Simulation summary

Task: estimate the GFN1-xTB (tight binding) result for ordered MoSe$_{1.75}$Te$_{0.25}$ [Pm] (remark: doubtful: it relaxed to a cell whose proportions differ from the given one's by over 8%).
Answer: theoretical max. energy gap near E$_F$ 0.911 eV and theoretical E$_{gap}$ (HOMO-LUMO) 0.911 eV

Task: estimate the PBE+D3(BJ) result for a neutral Mo vacancy (site 2 of 3) in WMo3S8 [Pmm2] (24-atom cell) (remark: doubtful: the moment doesn't fit the electron count, so bands are partly filled on this k-mesh).
Answer: net spin magnetisation per cell 0.990 μB and largest on-site spin moment 0.244 μB

Q: What does MEAM (force field) give for Ni$_3$CoFe$_2$(1 0 0) [C2] (thickness t = 4.1 Å)?
A: The surface energy is 1.88 J/m^2.

Task: estimate the PW91 result for ordered Mg$_{0.25}$Cd$_{0.5}$Zn$_{0.25}$S [P3m1].
Answer: theoretical minimum vertical band gap 1.729 eV